Simulation summary

## Cu4Sr4TeSSe4 in P-1
r2SCAN results
volume: 26 Å³ per atom

## RuFeLaBaO6 in I-4
MACE-MPA-0 (machine-learned potential) results
volume: 13 Å³ per atom

## Ag2Ta5W in P-4m2
EAM (force field) results
lowest optical phonon at the zone centre (negative if imaginary): 77.56 cm⁻¹

## Pb2SeTe, sheet
r2SCAN results
mean electron effective mass: 0.17 electron masses

## Al3CuAs2Se2 in P-4m2
PBEsol results
formation energy: -0.5 eV per atom

## GaIn3PAs3 in Cm
evGW@r2SCAN results
computed smallest direct gap: 0.676 eV

## BiTe2I4 in P-1
PET-OMat-S+D3(BJ) (machine-learned potential) results
remark: without LO-TO splitting
highest zone-center phonon frequency: 195 cm⁻¹

## CoHf6Se2 in P-62m
r2SCAN+rVV10 results
density of states within about 0.2 eV of the Fermi level: 0.479 states/eV per atom